Calculated properties

* a Ga dangling bond (backed by three N) with added S near the interface of Si3N4 on the polar faces of GaN, 0.6 Å into the GaN from interface 1, the Ga face, (0001), of GaN against Si3N4: HSE06 hybrid DFT (remark: one site in one model; the site was built around H, so may be tight; a lower structure may be missing; the passivant also bonds to other atoms; its rebonding leaves an atom further out short of a bond; not checked against measurements) binding energy (positive if bound) relative to a free S atom (charge +1 before and after) 2.13 eV, binding energy (positive if bound) relative to a free S atom (Fermi level at mid-gap of GaN) 2.13 eV
* V_O with added S near the a-Al2O3/a-InGaZnO4 interface, within non-crystalline InGaZnO4, 0.7 Å from interface no. 2: r2SCAN meta-GGA (remark: one site in one model; a lower structure may be missing; the passivant doesn't stay bonded at the defect; includes a wider rearrangement of the stack; an unsure charge correction; its depth differs with its charge; not checked against measurements) binding energy (positive if bound) relative to a free S atom (Fermi level at the VBM of amorphous InGaZnO4) 8.78 eV, binding energy (positive if bound) relative to a free S atom (Fermi level at mid-gap of amorphous InGaZnO4) 5.76 eV